DFT results

| crystal | symmetry | system | theory | remark | result |
|---|---|---|---|---|---|
| W₃MoCr₂ | P4/mmm, No. 123 | (110) surface, slab thickness = 8.6 Å | HSE12+SOC | - | calculated electronic band gap 0.00 eV |
| Sn₅TeSe₅ | P1̄, No. 2 | S-on-Se substitution (site 1 of 3), substituted fraction x = 1/15 | PET-MAD-S 1.6 (machine-learned potential) | - | substitution energy 0.00 eV |
| W₂Mo | Cmcm, No. 63 | (010) surface, slab thickness = 13.3 Å | EAM (force field) | - | surface energy per unit area 2.31 J/m² |
| TaCuGaAl | Pmmm, No. 47 | neutral Ga antisite on the Cu site, periodic cell with 32 atoms | DFT-r2SCAN | - | average outward breathing displacement of the defect's nearest neighbours 0.039 angstrom; largest atomic shift in the host crystal 0.087 angstrom |
| Zr6FeAs2 | P-62m | - | DFT-r2SCAN | - | density of electronic states g(E) within roughly 0.4 eV on either side of the Fermi level 0.868 states/eV per atom |
| Sr2TaNbN2O4 | I4 | - | MS-B86bl | - | electron band mass 0.57 m0 |
| SrLa₂AlO | P4/mmm, No. 123 | neutral La self-interstitial, supercell size: 30 atoms, reference: pure elements | DFT-PBEsol | - | defect formation energy 2.62 eV |
| HfSnS₃Se | Imm2, No. 44 | - | HSE12s | - | calculated direct band gap 0.960 eV; hole eff. mass (directional harmonic avg.) 0.413 m0 |
| Cd₄AsSe₂I | I4̄2m, No. 121 | (100) surface, slab thickness = 12.4 Å | DFT-r2SCAN | - | surface energy per unit area 0.40 J/m² |
| CaAg₃In | I4mm, No. 107 | (100) surface, slab thickness = 10.3 Å | r2SCAN+SOC | doubtful: it includes the strain energy of another functional's geometry | surface energy per unit area 0.78 J/m² |
| SnHg3Se4 | I-42m | - | WC | - | electron band mass 0.24 m0 |
| Sc₃Ga | Pm3̄m, No. 221 | - | DFT-HSE06 | - | ν_VRH 0.268 |
| Sc₂SeS | P6₃/mmc, No. 194 | Br-on-Se substitution, substituted fraction x = 1/8 | HSE03 | - | density of electronic states g(E) within roughly 0.4 eV on either side of the Fermi level 0.356 states/eV per atom |
| Ti4AlSiN2 | P-6m2 | (11-20) surface, 5.9 Å film | HSE12s | doubtful: it includes the strain energy of another functional's geometry | surface energy per unit area 2.29 J/m² |
| ScAu2AgGa2 | P-3m1 | (11-20) surface, 4.4 Å film | DFT-PBEsol | - | density of electronic states g(E) within roughly 0.2 eV on either side of the Fermi level 0.620 states/eV per atom |
| Co₂ZnSi | P4/mmm, No. 123 | (110) surface, slab thickness = 3.8 Å | DFT (LDA) | doubtful: it includes the strain energy of another functional's geometry | surface energy per unit area 2.44 J/m² |
| HfZr₂TaSe₈ | C2/m, No. 12 | - | BEEF-vdW | - | density of electronic states g(E) within roughly 0.4 eV on either side of the Fermi level 0.317 states/eV per atom |
| BaSeS | Cmcm | sheet, 2 layers | r2SCAN+D3(BJ) | - | ionisation energy 4.79 eV |
| YPd₂Sn₂ | P4/nmm, No. 129 | (100) surface, slab thickness = 6.6 Å | SG4 | - | electron work function 3.95 eV |
| BaZnO₂ | Pna2₁, No. 33 | (100) surface, slab thickness = 9.5 Å | DFT-r2SCAN | - | calculated direct band gap 1.964 eV |
| In₅GaTeSe₅ | Cm, No. 8 | - | PET-MAD-S 1.6+D3(BJ) (machine-learned potential) | - | cell volume per atom 29.5 Å³/atom |
| SbTeCl | - | neutral Sb monovacancy in a sheet, supercell size: 36 atoms, reference: pure elements | DFT-r2SCAN | - | defect formation energy 1.76 eV |
| W₂CoNi | C2/m, No. 12 | (010) surface, slab thickness = 5.5 Å | DFT-PBEsol | - | surface energy per unit area 2.85 J/m² |
| Sr₂Au₄InSi₃ | P4̄m2, No. 115 | - | r2SCAN-L | - | density of electronic states g(E) within roughly 0.4 eV on either side of the Fermi level 0.398 states/eV per atom |